With DD-RSH-CAM, we obtain for As incorporated on the N sublattice in α-silicon nitride (substitutional on Wyckoff letter c (multiplicity 6), silicon coordination number 3, mean neighbour distance 1.73 Å) (remark: this charge state isn't settled) a distance from the As atom to its nearest neighbour, Si (charge 0) of 2.15 Å, a displacement of the As atom from the lattice site (charge 0) of 0.77 Å, a distance from the As atom to its nearest neighbour, Si (charge -2) of 2.16 Å, a displacement of the As atom from the lattice site (charge -2) of 0.60 Å, a distance from the As atom to its nearest neighbour, Si (charge -4) of 2.34 Å and a displacement of the As atom from the lattice site (charge -4) of 2.04 Å.

Calculations on the As interstitial in beta-molybdenum disilicide with r²SCAN yield a distance from the As atom to its nearest neighbour, Si (charge -1) of 2.10 Å.